Simulation summary

[r²SCAN] ScHf5Ir6 (Immm): average Sc Bader charge = 1.57 e, average Hf Bader charge = 1.76 e, average Ir Bader charge = -1.73 e
[r2SCAN+U] NiAl2O4 (Imma): stiffness coefficient c44 = 149 GPa, stiffness coefficient c55 = 137 GPa, stiffness coefficient c66 = 87.4 GPa
[r²SCAN] Ba2NdSbO6 (R-3), 121Sb Mössbauer spectrum: δ_IS (Sb, rel. to InSb) = 8.21 mm/s, Mössbauer quadrupole coupling of antimony = -0.08 mm/s, electric field gradient V_zz at Sb = 0.191 ×10²¹ V/m², asymmetry parameter η of the Sb EFG tensor = 0.00
[r²SCAN] BaRhAuP (P4/nmm): perceptual lightness L* = 71, CIELAB a* (+ red, − green) = -4, b* coordinate in CIELAB colour space = 9, chroma C* = 10
[r²SCAN] Ba4Rh2In3 (C2/m) (remark: metallic, and in good metals electrons carry most of the heat): K/G = 2.31, longitudinal sound velocity = 2.75 km/s, sound velocity v_T (shear mode) = 1.44 km/s, average sound velocity = 1.61 km/s, Debye temperature θ_D = 149 K, theoretical minimum κ_L = 0.30 W/m·K
[r²SCAN] Ag6SnBi (Pmm2): spectral reflectance R(λ) at 450 nm = 62 %, spectral reflectance R(λ) at 550 nm = 65 %, spectral reflectance R(λ) at 633 nm = 68 %, spectral reflectance R(λ) at 650 nm = 68 %
[r²SCAN] BaAuAl (P2_13): free-carrier plasma frequency = 1.92 eV, v_F,rms = 4.30 ×10⁵ m/s, interconnect figure of merit ρλ = 58.7 ×10⁻¹⁶ Ω m²
[r²SCAN] Mg3Pd4Al7 (C2/m): average volume of magnesium atoms by Bader partitioning = 6.5 Å³, average volume of palladium atoms by Bader partitioning = 33.9 Å³, average volume of aluminum atoms by Bader partitioning = 11.8 Å³
[r²SCAN] Ni2Pt3Ge (Cmmm): maximum integrated spin magnetization within an atomic sphere = 1.06 Bohr magnetons
[r²SCAN] Y2MnSi2 (C2/m): average volume of yttrium atoms by Bader partitioning = 16.6 Å³, average volume of manganese atoms by Bader partitioning = 16.6 Å³, average volume of silicon atoms by Bader partitioning = 25.6 Å³
[r²SCAN] SrScH5 (C2/c): density-of-states mass of conduction electrons = 3.1 m₀, effective density of states for electrons at room temperature = 1.4e+20 per cm³, energy distance from the lowest conduction band to the next = 1.17 eV, hole effective mass = 0.97 m₀, hole DOS mass m_dh = 0.96 m₀, hole effective density of states (Nv) at room temperature = 2.3e+19 per cm³
[r²SCAN] BaRhAg2In4 (R-3m): reflectance dip wavelength = 480 nm, reflectance at the local minimum of the reflection spectrum = 44 %